- tetragonal Cr-Ru-Ir compound Cr₂Ru₅Ir (I4/mmm, #139): TASK (remark: not the ground state; doubtful) N(E) within ~0.4 eV of E_F 1.031 states/eV per atom
- orthorhombic Mo-Au compound MoAu₅ (Cmmm, #65): GGA-PBEsol (remark: not the ground state; without LO-TO splitting) highest optical phonon frequency at Γ 169 1/cm
- Ge2BiSbS5 (Cm), on the lattice of Ge2BiSbSe5: HSE06 hybrid DFT calculated minimum direct band gap 1.035 eV
- hexagonal yttrium zinc germanide (Y₂ZnGe₃) (P-6m2, #187): GGA-PBEsol bulk resistivity × MFP, directional mean 24.13 10⁻¹⁶ Ω m², ρλ figure of merit for basal-plane transport 20.11 10⁻¹⁶ Ω m², ρ_0 × λ (∥ c) 40.15 10⁻¹⁶ Ω m², Poisson's ratio from the Hill-averaged bulk and shear moduli 0.252, longitudinal wave velocity of the polycrystalline aggregate 4.776 km s⁻¹, transverse sound velocity v_t of the polycrystalline aggregate 2.748 km s⁻¹
- monoclinic I₂S₂Sn₃ (C2/m, #12): HSE06 hybrid DFT calculated E_g 1.09 eV
- tetragonal Rh-Cu-Al compound Rh₃CuAl₄ (P4/mmm, #123): WC N(E) within ~0.2 eV of E_F 0.231 states/eV per atom
- SnSiO4 (Cmmm): DD-RSH-CAM calculated E_g 5.58 eV
- tetragonal Ge₇Si (P-4m2, #115), uniaxially strained by -3% along [110]: rMGGAC (remark: doubtful: the run may have ended in a false, metastable or unconverged electronic or spin state) calculated E_g 0.60 eV
- In3GaAlP5 (Cm): r2SCAN meta-GGA lowest zone-center optical phonon frequency (negative if imaginary) 65.22 1/cm, ε_∞ (isotropic average) 9.088, mean long-wavelength refractive index 3.015
- hcp cadmium (P6₃/mmc, #194), at 3 GPa: r2SCAN meta-GGA ρλ figure of merit for basal-plane transport 12.44 10⁻¹⁶ Ω m², ρ_0 × λ (∥ c) 11.51 10⁻¹⁶ Ω m²
- kyawthuite (BiO₄Sb): DFT-LDA calculated E_g 2.44 eV
- tetragonal Ge₃Si (I-42d, #122): SevenNet-l3i5 (machine-learned potential) cell volume per atom 22.8 Å³/atom
- trigonal Ba₃HfO₉TiZr (P3m1, #156), biaxial ε_∥ = -1%, (0001) plane: GGA-PBEsol lowest zone-center optical phonon frequency (negative if imaginary) 83.87 1/cm
- rhombohedral sodium thallium selenide (NaTlSe₂) (R-3m, #166): GGA-PBEsol cell volume per atom 25.0 Å³/atom
- rhombohedral strontium palladium fluoride (SrPdF₆) (R-3m, #166): GGA-PBEsol (remark: doubtful) effective mass of electrons 1.44 m_0
- half-Heusler GeIrNb (F-43m, #216): MACE-MPA-0 (machine-learned potential) longitudinal wave velocity of the polycrystalline aggregate 4.937 km s⁻¹, transverse sound velocity v_t of the polycrystalline aggregate 2.326 km s⁻¹, elastic-constant Debye temperature T_D 293.9 K